Calculated properties

The reaction O-H* + HfCl4 → O-HfCl3* + HCl at a full inhibitor layer of butanethiol (bound by BuSH + OH* → C4H9S* + H2O; 5.2 per nm²), less one molecule per cell, on amorphous InGaZnO4 with 6.9 OH/nm² (1.16 nm² supercell) was studied in r2SCAN+rVV10 (remark: not checked against measurements; from a constrained structure, not a true saddle; one patch of a glass that a learned potential made; the slab has a lower form; the true top may be higher), where its TS energy relative to separated reactants equals -0.37 eV, its Ea from the adsorbed state equals 0.61 eV and its change in transition-state energy due to the inhibitor (inhibited − uninhibited, most favorable site on each) equals 1.46 eV.
(diisopropylamino)silane adsorbed on amorphous SiO2 with 4.1 OH per nm² (1.45 nm² cell) was studied in transition-state theory on ωB97M-V//r2SCAN+rVV10 (remark: not checked against measurements; one patch of a glass that a learned potential made; the reference surface relaxed to a lower form; the slab has a lower form), where its activation energy for molecular desorption from the Arrhenius equation at 250 °C equals 1.00 eV, its log10 of the molecular desorption rate constant in s⁻¹ at 150 °C equals 7.4, its log10 of the molecular desorption rate constant in s⁻¹ at 250 °C equals 9.7, its log10 of the molecular desorption rate constant in s⁻¹ at 350 °C equals 11.3 and its log10 of the molecular desorption rate constant in s⁻¹ at 450 °C equals 12.4.